Computed values

r2SCAN meta-GGA gives a-Zr0.7Si0.3O2 on WSe2 monolayer (remark: a learned potential made the glass; this method failed its lab check) an insulator mass density ρ of 4.330 g/cc and an ε_∞ of the gate dielectric of 3.728.
r2SCAN meta-GGA gives amorphous Mg0.5Ti0.5O1.09N0.27 on GaN (remark: a learned potential made the glass) an insulator mass density ρ of 3.396 g/cc and an ε_∞ of the gate dielectric of 4.610.
r2SCAN meta-GGA predicts that amorphous GeO2 on InAs (remark: a learned potential made the glass; this method failed its lab check) has an insulator mass density ρ of 3.559 g/cc and an ε_∞ of the gate dielectric of 2.553.
r2SCAN meta-GGA predicts that a-Hf0.6Y0.4O1.54N0.17 on SiGe (remark: a learned potential made the glass; this method failed its lab check) has an insulator mass density ρ of 7.365 g/cc and an ε_∞ of the gate dielectric of 4.156.
r2SCAN meta-GGA predicts that a-Hf0.6Mg0.4O1.6 on Si (remark: a learned potential made the glass; this method failed its lab check) has an insulator mass density ρ of 7.271 g/cc and an ε_∞ of the gate dielectric of 3.674.
r2SCAN meta-GGA gives a-Ga0.6Al0.4O1.5 on MoTe2 monolayer (remark: a learned potential made the glass; this method failed its lab check) an insulator mass density ρ of 4.226 g/cc and an ε_∞ of the gate dielectric of 3.096.
r2SCAN meta-GGA gives a-Ho0.7Al0.3O1.5 on GaN (remark: a learned potential made the glass) an insulator mass density ρ of 7.205 g/cc and an ε_∞ of the gate dielectric of 3.499.
r2SCAN meta-GGA predicts that a-Si0.9Al0.1O1.42N0.35 on 4H-SiC (remark: a learned potential made the glass) has an insulator mass density ρ of 2.387 g/cc and an ε_∞ of the gate dielectric of 2.466.
r2SCAN meta-GGA predicts that amorphous Al0.5Zr0.5O1.27N0.32 on monolayer MoTe2 (remark: a learned potential made the glass; this method failed its lab check) has an insulator mass density ρ of 4.238 g/cc and an ε_∞ of the gate dielectric of 4.093.
r2SCAN meta-GGA predicts that a-Ta0.7Zr0.3O2.35 on Ge (remark: a learned potential made the glass; this method failed its lab check) has an insulator mass density ρ of 6.533 g/cc and an ε_∞ of the gate dielectric of 4.086.
r2SCAN meta-GGA gives a-Ca0.6Si0.4O1.4 on GaN (remark: a learned potential made the glass) an insulator mass density ρ of 2.735 g/cc and an ε_∞ of the gate dielectric of 2.666.
r2SCAN meta-GGA predicts that a-Ga2Hf2O7 on GaN (remark: a learned potential made the glass) has an insulator mass density ρ of 7.171 g/cc and an ε_∞ of the gate dielectric of 3.766.